Calculated properties

Compound & Case & Theory & Remark & Result \\
\hline
InGaZnO4 with an amorphous structure & one N2 molecule, lowest-energy interstitial site of one cell, centre 2.06 Å from the nearest pristine host atom, shortest contact with the host N···Zn 2.29 Å, static configuration & r²SCAN+rVV10 & a learned potential made the glass; bonds of the glass change & overall charge on the molecule by Bader partitioning -0.15 e; molecular bond distance d_mol 1.119 Å; largest single-atom displacement of the glass network 0.91 Å; ΔE_strain of the amorphous host 0.79 eV; strain energy remaining after removal of the gas 0.07 eV \\
amorphous SiOₓ with x = 1.5 (modelled as Si44O66) & one NH3 molecule, at one cell's lowest site, centred 2.45 Å from the nearest atom of the undisturbed glass, closest contact N to Si 2.10 Å, at rest & r²SCAN+rVV10 & the glass is a bond-switching model & overall charge on the molecule by Bader partitioning 0.05 e; internuclear distance of the longest bond in the molecule 1.026 Å; largest single-atom displacement of the glass network 0.33 Å; ΔE_strain of the amorphous host 0.63 eV \\
SnO2 with an amorphous structure & one H2O molecule, lowest-energy interstitial site of one cell, centre 1.91 Å from the nearest pristine host atom, shortest contact with the host H···O 1.34 Å, static configuration & r²SCAN+rVV10 & a learned potential made the glass; for the intact gas, which may also react with the glass & overall charge on the molecule by Bader partitioning 0.02 e; internuclear distance of the longest bond in the molecule 1.068 Å; largest single-atom displacement of the glass network 0.66 Å; ΔE_strain of the amorphous host 0.98 eV \\
amorphous Y2O3 & one N2 molecule, at one cell's lowest site, centred 2.06 Å from the nearest atom of the undisturbed glass, closest contact N to O 2.49 Å, at rest & r²SCAN+rVV10 & a learned potential made the glass; bonds of the glass change & overall charge on the molecule by Bader partitioning -0.20 e; molecular bond distance d_mol 1.120 Å; largest single-atom displacement of the glass network 1.02 Å; ΔE_strain of the amorphous host 0.76 eV \\